SOGGA predicts that the (110) face of Al<sub>2</sub>Co<sub>2</sub>Ti in #107 (slab thickness = 11.9 Å) (remark: doubtful: it includes the strain energy of another functional's geometry) has a surface energy of 2.29 J/m2.

r²SCAN gives a V<sub>La</sub>[0] center in CCoLa<sub>2</sub>Mg in #123 (supercell of 30 atoms) a largest shift of a host atom of 3.155 Å.

PBEsol gives FeLa in #166 a net magnetic moment of 0.58 μB/atom.

SG4 predicts that the (100) surface of TaNbNi in Fddd (5.0 Å film) has a density of states within about 0.2 eV of the Fermi level of 1.283 states/eV per atom.